First-principles data

(0001)-oriented β-Si3N4 with surface concentrations of 6.0 × 10¹⁴ NH2/cm² and 6.0 × 10¹⁴ NH/cm², Si atom (bonded to 4 F, and to N of the surface) of intact adsorbed SiF4, coverage 0.67 per nm² / r²SCAN+rVV10 / length of the shortest silicon–fluorine bond 1.59 Å / largest bond length d(Si–F) 1.66 Å / interatomic distance of the Si-N bond (adsorbate to substrate) 1.87 Å / height above the topmost non-hydrogen atom of the adsorbate-free surface 1.6 Å
clean RuAl(110), Si atom (in F3Si; bonded to 3 F, and to Ru of the surface) of reacted SiF4 (split into F3Si (on Ru) and F (on Al and Ru)), coverage 1.00 per nm² / r²SCAN+rVV10 (remark: other products may be lower) / length of the shortest silicon–fluorine bond 1.59 Å / largest bond length d(Si–F) 1.66 Å / interatomic distance of the Si-Ru bond (adsorbate to substrate) 2.33 Å / height above the topmost non-hydrogen atom of the adsorbate-free surface 2.2 Å
bare C54-TiSi2(001), Si atom (bonded to 4 F, and to Si of the surface) of intact adsorbed SiF4, coverage 0.64 per nm² / r²SCAN+rVV10 (remark: the thin slab distorts; the surface is metastable, as it has a lower form; a bond of the surface opens) / length of the shortest silicon–fluorine bond 1.58 Å / largest bond length d(Si–F) 1.82 Å / adsorbate–surface Si–Si bond length 2.37 Å / height above the topmost non-hydrogen atom of the adsorbate-free surface 2.0 Å
clean NiAl(110), Si atom (bonded to 4 F, and to Ni of the surface) of intact adsorbed SiF4, coverage 1.08 per nm² / r²SCAN+rVV10 (remark: partly dissociated, with a bond stretched by over 18%) / length of the shortest silicon–fluorine bond 1.59 Å / largest bond length d(Si–F) 1.93 Å / interatomic distance of the Si-Ni bond (adsorbate to substrate) 2.20 Å / height above the topmost non-hydrogen atom of the adsorbate-free surface 2.0 Å